{"compound": "ZrHf2S3Se3", "space_group": "P31m, #157", "system": "2D slab, layer count 2", "method": "rVV10", "hole mass (harmonic mean over directions) [m_e]": 0.217}
{"compound": "Nb6CoRh", "space_group": "Pm-3", "method": "PET-OMat-S (machine-learned potential)", "volume [Å³/atom]": 16.9}